DFT results

r²SCAN predicts that tetragonal zirconia has an effective hole mass mh* along the direction of largest mass of 3.86 m0, a separation ΔE between the top valence band and the next lower band at the hole band edge of 0.18 eV, a closest approach in energy of the next band to the lowest conduction band in the vicinity of the CBM of 0.45 eV and a minimum VB1–VB2 splitting over states near the VBM of 0.00 eV.
r²SCAN gives TiWMoC3 (R3m) an enthalpy of formation of -0.43 eV atom⁻¹.
r²SCAN gives tetragonal Zr2IrN2 (I4/mmm) a calculated density of 10.56 g/cc, an energy relative to the most stable decomposition products of -5 meV per atom, a cohesive energy of the solid of 7.20 eV atom⁻¹ and a density of states at the Fermi energy of 0.35 per eV per atom.
PBE0 gives tetragonal CsHBr2 (I4/mcm) an atomic volume of 35.9 Å^3/atom.
r²SCAN gives tetragonal BaRuBH (P4/nmm) an enthalpy of formation of -0.43 eV atom⁻¹.
r²SCAN gives tetragonal TiAu4 (I4/m) an atomic volume of 17.0 Å^3/atom.
r²SCAN gives orthorhombic Li2PdH4 (Cmce) an enthalpy of formation of -0.34 eV atom⁻¹.
r²SCAN gives cubic ThPtBe (P2_13) a total magnetic moment per atom of 0.00 μB/atom.